Zn₃NiLa₃ in Cmcm was studied in DFT (r2SCAN), where its shear modulus μ equals 15 GPa and its elastic modulus (E) equals 42 GPa.
BiSc3S6 in P21/m was studied in r2SCAN+rVV10, where its shear modulus μ equals 38 GPa and its elastic modulus (E) equals 99 GPa.
TlBC4N4 in I41/a was studied in r2SCAN+rVV10, where its shear modulus μ equals 9 GPa and its elastic modulus (E) equals 22 GPa.
In₂₄NiAs₇Se₄₈ in P1 was studied in r2SCAN+rVV10, where its shear modulus μ equals 10 GPa and its elastic modulus (E) equals 27 GPa.
Within DFT (PBEsol), β-zirconium monosilicide in Cmcm is found to have a shear modulus μ of 99 GPa and an elastic modulus (E) of 245 GPa.
Within DFT (r2SCAN), Ca₄Li₂Si₄O₁₃ in P1̄ is found to have a shear modulus μ of 50 GPa and an elastic modulus (E) of 125 GPa.
Ir₃YB₂ in P6/mmm was studied in DFT-LDA, where its shear modulus μ equals 139 GPa and its elastic modulus (E) equals 357 GPa.
Within DFT (r2SCAN), PtPb₂O₆ in Pnnm is found to have a shear modulus μ of 47 GPa and an elastic modulus (E) of 123 GPa.